compound; symmetry; system; functional; remark; defect formation enthalpy ΔH_f [eV]
Sn4GeSeTe4; Cm, #8; neutral interstitial Ge (Ge_{i}), 30-atom supercell, referenced to the pure elements; LAK; doubtful: it includes the strain energy of another functional's geometry; 3.16
ZrHfGe2O8; I-4, #82; neutral vacant O site (VO) (site 1 of 2), 24-atom supercell, referenced to the pure elements; MACE-MPA-0 (machine-learned potential); -; 4.09
Hf4C3N; R-3m, #166; neutral N on the C site (NC) (site 1 of 2), 32-atom supercell, referenced to the pure elements; PBEsol; -; -2.02
Sn2Si4CGe5; P1, #1; neutral interstitial Ge (Ge_{i}), 24-atom supercell, referenced to the pure elements; PET-OMAD-S (machine-learned potential); -; 2.65
1T-TiSe2; P-3m1; neutral F interstitial, 27-atom cell, from the pure elements; r2SCAN+D3(BJ); -; -1.33
Bi3SbTe6; -; neutral Te vacancy (site 5 of 6) in a sheet, 20-atom cell, from the pure elements; PET-OMat-S (machine-learned potential); -; 1.38
A15 PtNb3; -; neutral vacant Nb site (VNb), Nb-rich case, periodic cell with 32 atoms; r2SCAN; -; 2.27
ZnMg2O3; Cc, #9; neutral vacant O site (VO) (site 3 of 3), 36-atom supercell, referenced to the pure elements; MACE-MPA-0 (machine-learned potential); -; 5.34